ordered Hf0.5Ti0.5Nb4 in Cmmm, No. 65, +3% biaxial strain in the (010) plane by OFR2 -> density of states within about 0.2 eV of the Fermi energy 1.477 states/eV per atom, average in-plane stress (σxx + σyy)/2 (tensile > 0) 2.611 GPa
InAl2P2Sb in P3m1, No. 156 by DFT (LDA) -> density of states within about 0.2 eV of the Fermi energy 0.155 states/eV per atom